Mg3In2F8 [C2/m] by r2SCAN+rVV10 => C11 18.6 GPa, C12 9.9 GPa, C13 16.6 GPa, C22 81.0 GPa, C23 18.2 GPa, C33 63.4 GPa
Y5Mg [Cm] by r2SCAN => C11 69.4 GPa, C12 23.0 GPa, C13 24.4 GPa, C22 68.3 GPa, C23 32.8 GPa, C33 61.0 GPa